Simulation summary

compound, case, method, remark, result
an O vacancy with added 2 H near the interface of amorphous HfO2 on amorphous SiO2 (model 2), 0.3 Å into the amorphous HfO2 from interface 1, hybrid DFT (HSE06), one site in one model; its depth differs with its charge, net magnetic moment (spin only) in charge state +2 0.00 Bohr magnetons
ZB gallium arsenide, "nearest-neighbor V_As–Zn_Ga pair, charge -1, spin 1/2, about Cs symmetry, nucleus: As with 4 Ga at 2.45 to 2.49 Å, 2.49 Å from the atom with the most spin", r2SCAN on HSE06 geometries, this charge is never the stable one; the isotropic part lacks core polarization; in a test radical the isotropic part was over 25% off the all-electron value, ⁷⁵As isotropic hfcc 124 MHz; axial hyperfine interaction parameter b for ⁷⁵As (where A∥ = a + 2b) 15.6 MHz
diffusion of the pair of substitutional Cl and a vacancy on Si sites along the coincidence interface of tetragonal MoSi2(110) with Ta-terminated WC-type TaN(0001), "commensurate 4:9 interface supercell, rotated 0.1°, TaN strained 2.8%/2.5%", RPBE, the same calculation in r2SCAN missed its lab check; an idealized interface, energy change on moving the defect from bulk MoSi2 to the boundary (negative if energetically favourable) -1.97 eV
the reaction Rh(C2H4)2(Cp)* → Rh(C2H4)2* + (Cp)* on Rh(111) precovered with 10.2 O per nm², 1.57 nm² cell, RPBE//rev-vdW-DF2, "includes a transfer of charge that depends on the cell, and is probably overstated; the barrier may be too high, as the path starts above the reactants' lowest state; DFT didn't follow the whole path; the reactant is unbound in this method, so this means little", "intrinsic activation energy of the surface step, from the adsorbed reactant 1.59 eV"
HCHO* decomposition to HCO* + H* over Ru(0001) in the presence of coadsorbed ethylcyclopentadienyl (EtCp) at 1.9 nm⁻², slab cell with a surface area of 1.59 nm², harmonic transition-state theory on RPBE//rev-vdW-DF2, any barrier to entering the layer is left out, "log₁₀ of the reaction probability per gas-surface collision at 300 °C, without blocking by the layer -2.4"
shorted thin-film capacitor of wurtzite-structured Al0.67Sc0.33N(0001) with Ti-terminated TiN(111) as top and bottom electrodes, "8 cation planes thick, ordered alloy with zigzag chains of the rarer cation, rock-salt TiN strained to fit the film, abrupt single-domain model, with Ta in place of the metal of the electrode's first plane at its top interface, at the bottom electrode", r2SCAN+rVV10, this method missed its lab check; the electrode is strained by up to 5.6%; an electrode reconstructed; includes any change in the interface's bonding, electron barrier change ΔΦ_n upon polarization switching (away from the electrode minus toward it) -1.05 eV; λ_eff -0.041 Å
protolytic elimination of HF from Rh(NH2)2F4 + NH3 to form Rh(NH2)3F3 in the gas phase, -, ωB97X-D3(BJ), -, "distance between the newly bonded H and F atoms in the second product 0.93 Å; H-F Mayer BO (bond formed, product 2) 0.97"
gas-phase dissociative ionization e⁻ + LaEt2(NH2) → LaEt2 + NH2⁺ + 2 e⁻, -, ωB97M-V//ωB97X-D3(BJ), not checked against measurements, thermochemical onset at 0 K 15.29 eV